According to a search for surface states (r2SCAN), AcPtI (P-3m1) has a theoretical semilocal surface band gap of 0.96 eV.
According to a search for surface states (r2SCAN), Sc2In4O9 (P-3c1, trigonal) (remark: may differ on a face or cut of like energy) has a theoretical semilocal surface band gap of 2.73 eV.
At the a search for surface states (r2SCAN+rVV10) level, BaErCuS3 (Cmcm) (remark: 4f levels left out) shows a theoretical semilocal surface band gap of 1.34 eV.
At the a search for surface states (r2SCAN) level, MgGa2SnN4 (I-42m, tetragonal) (remark: may differ on a face or cut of like energy) shows a theoretical semilocal surface band gap of 1.23 eV.
According to a search for surface states (r2SCAN+rVV10), Cd3ZnSe4 (P-43m) has a theoretical semilocal surface band gap of 1.13 eV.
According to a search for surface states (r2SCAN), CdAl4Sb4S (R3m, rhombohedral) (remark: may differ on a face or cut of like energy) has a theoretical semilocal surface band gap of 1.03 eV.
According to a search for surface states (r2SCAN), ZnInAsSe (R3m) (remark: may differ on a face or cut of like energy) has a theoretical semilocal surface band gap of 0.59 eV.
According to a search for surface states (r2SCAN+rVV10), BaTe3 (P-42_1m, tetragonal) has a theoretical semilocal surface band gap of 0.95 eV.
At the a search for surface states (r2SCAN) level, InTa3O9 (C2/c) shows a theoretical semilocal surface band gap of 3.41 eV.
At the a search for surface states (r2SCAN) level, Cu2BeGeTe4 (I-4) (remark: a narrow gap among heavy atoms, without spin-orbit coupling) shows a theoretical semilocal surface band gap of 0.00 eV.
According to a search for surface states (r2SCAN), antifluorite Mg2Si has a theoretical semilocal surface band gap of 0.44 eV.
According to a search for surface states (r2SCAN), GaTa3O9 (C2/c, monoclinic) has a theoretical semilocal surface band gap of 3.89 eV.
At the a search for surface states (r2SCAN) level, cubic perovskite PbTiO3 (remark: may differ on a face or cut of like energy; the crystal distorts in a learned potential) shows a theoretical semilocal surface band gap of 1.92 eV.